ordered AlAs0.2Sb0.8 (Imm2) was studied in PBEsol+D3(BJ), where its harmonic average of the effective mass of holes over crystal directions equals 0.302 m_0.

A two-dimensional structure of Br6Li2Th (P-31m) (thickness of 2 layers) was studied in r2SCAN+rVV10+SOC, where its cleavage energy Ecl equals 0.19 J/m^2.

Within r²SCAN, Pb substituting for Sb in SbTeSe (C2/m) (1 in 12) is found to have a substitutional energy of -0.03 eV.

Within HSE12, AgI5Na4(11-20) surface (R-3m) (slab thickness = 4.5 Å) (remark: doubtful: it includes the strain energy of another functional's geometry) is found to have a surface formation energy of 0.14 J/m^2.